First-principles data

rev-vdW-DF2//r2SCAN+rVV10 predicts that bis(ethylbenzene)molybdenum adsorbed on a full inhibitor layer of acetylacetone (enol) (bound by Hacac + NH2* → C5H7O2* + NH3; 3.4 per nm²) on amorphous Si3N4 with 4.3 NH2 and 4.3 NH per nm² (1.16 nm² cell) (remark: not checked against measurements; one patch of a glass that a learned potential made; the slab has a lower form) has a molecular adsorption energy (negative if bound) of -0.74 eV.

optB88-vdW//r2SCAN+rVV10 predicts that methoxo(methyl)bis(methylcyclopentadienyl)hafnium adsorbed on a full inhibitor layer of bis(dimethylamino)dimethylsilane (bound by SiMe2(NMe2)2 → SiC4H12N* + C2H6N*; 1.3 per nm²) on bare W(110) (1.48 nm² cell) (remark: not checked against measurements) has a molecular adsorption energy (negative if bound) of -0.97 eV.

ωB97M-V//r2SCAN+rVV10 gives tetrakis(dimethylamido)zirconium adsorbed on a full inhibitor layer of acetic acid (bound by AcOH + OH* → C2H3O2* + H2O; 3.4 per nm²), less one molecule per cell, on amorphous SiO2 with 4.1 OH per nm² (1.45 nm² cell) (remark: not checked against measurements; one patch of a glass that a learned potential made; the slab has a lower form) a molecular adsorption energy (negative if bound) of -1.08 eV.

optB88-vdW//r2SCAN+rVV10 gives (tert-butyl)phosphine adsorbed on pristine Si0.5Ge0.5(100) with tilted dimers in a p(2×2) arrangement (simulation cell cross-section 1.22 nm²) (remark: not checked against measurements; one random arrangement of the alloy) a molecular adsorption energy (negative if bound) of -1.61 eV.

HSE06-D3(BJ)//r2SCAN+rVV10 predicts that tetrakis(dimethylamido)hafnium adsorbed on a full inhibitor layer of hexafluoroacetylacetone (enol) (bound by Hhfac + OH* → C5HO2F6* + H2O; 2.5 per nm²) on non-crystalline HfO2 with 6.7 surface OH groups per square nanometer (simulation cell cross-section 1.19 nm²) (remark: not checked against measurements; one patch of a glass that a learned potential made) has a molecular adsorption energy (negative if bound) of -0.59 eV.

optB88-vdW//r2SCAN+rVV10 predicts that butanethiol adsorbed on Pt(111) (clean surface) (simulation cell cross-section 1.07 nm²) (remark: not checked against measurements; its electronic state is in doubt) has a molecular adsorption energy (negative if bound) of -1.73 eV.

r2SCAN+rVV10 gives MoO2Cl2 adsorbed on a full inhibitor layer of trimethoxy(phenyl)silane (bound by SiPh(OMe)3 → SiC8H11O2* + CH3O*; 1.1 per nm²), less one molecule per cell, on bare TiN(100) surface (simulation cell cross-section 1.78 nm²) (remark: not checked against measurements) a molecular adsorption energy (negative if bound) of -5.10 eV.

optB88-vdW//r2SCAN+rVV10 predicts that bis(ethylcyclopentadienyl)ruthenium adsorbed on a full inhibitor layer of pivalic acid (bound by tBuCOOH → C5H9O2* + ½ H2; 3.4 per nm²), less one molecule per cell, on Cu(111) (clean surface) (simulation cell cross-section 1.48 nm²) (remark: not checked against measurements; the inhibitors move aside, over an unknown barrier) has a molecular adsorption energy (negative if bound) of -0.80 eV.

RPBE//r2SCAN+rVV10 predicts that butanethiol adsorbed on Ru(0001), with a quarter layer of O in hcp hollows (2×2) (1.01 nm² cell) (remark: not checked against measurements) has a molecular adsorption energy (negative if bound) of -0.35 eV.

rev-vdW-DF2//r2SCAN+rVV10 gives bis(ethylcyclopentadienyl)ruthenium adsorbed on a full inhibitor layer of acetic acid (bound by AcOH + OH* → C2H3O2* + H2O; 4.1 per nm²) on amorphous TiO2 with 4.1 OH per nm² (1.46 nm² cell) (remark: not checked against measurements; one patch of a glass that a learned potential made) a molecular adsorption energy (negative if bound) of -0.89 eV.

r2SCAN+rVV10 predicts that MoCl5 adsorbed on a full inhibitor layer of pyridine (bound by pyridine → C5H4N* + H*; 3.8 per nm²), less one molecule per cell, on clean (001) surface of C54-TiSi2 (simulation cell cross-section 1.57 nm²) (remark: not checked against measurements; includes a rearrangement of the surface; the slab has a lower form) has a molecular adsorption energy (negative if bound) of -4.21 eV.

r2SCAN+rVV10 gives tricarbonyl(cycloheptatriene)molybdenum adsorbed on a full inhibitor layer of ethanol (bound by EtOH → C2H5O* + ½ H2; 5.9 per nm²), less one molecule per cell, on Mo(110) (clean surface) (simulation cell cross-section 1.54 nm²) (remark: not checked against measurements; it binds more strongly between the inhibitors; the reference layer relaxed to a lower form) a molecular adsorption energy (negative if bound) of -0.61 eV.

rev-vdW-DF2//r2SCAN+rVV10 predicts that bis(ethylcyclopentadienyl)ruthenium adsorbed on a full inhibitor layer of (dimethylamino)trimethylsilane (bound by SiMe3(NMe2) + H* → SiC3H9* + C2H7N; 3.0 per nm²), less one molecule per cell, on hydroxylated m-ZrO2(-111) with 4.5 bridging OH/nm² (simulation cell cross-section 1.33 nm²) (remark: not checked against measurements) has a molecular adsorption energy (negative if bound) of -0.80 eV.

rev-vdW-DF2//r2SCAN+rVV10 gives bis(ethylcyclopentadienyl)ruthenium adsorbed on a full inhibitor layer of bis(dimethylamino)dimethylsilane (bound by SiMe2(NMe2)2 + H* → SiC4H12N* + C2H7N; 1.8 per nm²), less one molecule per cell, on non-crystalline Al2O3 with 7.2 surface OH groups per square nanometer (simulation cell cross-section 1.11 nm²) (remark: not checked against measurements; one patch of a glass that a learned potential made; the slab has a lower form) a molecular adsorption energy (negative if bound) of -1.06 eV.

optB88-vdW//r2SCAN+rVV10 gives H2 adsorbed on a full inhibitor layer of trimethoxy(propyl)silane (bound by Si(nPr)(OMe)3 + H* → SiC5H13O2* + CH4O; 1.6 per nm²) on non-crystalline Ta2O5 with 4.7 surface OH groups per square nanometer (simulation cell cross-section 1.27 nm²) (remark: r2SCAN+rVV10 missed its lab check on layers' densities and losses; one patch of a glass that a learned potential made; the slab has a lower form) a molecular adsorption energy (negative if bound) of -0.09 eV.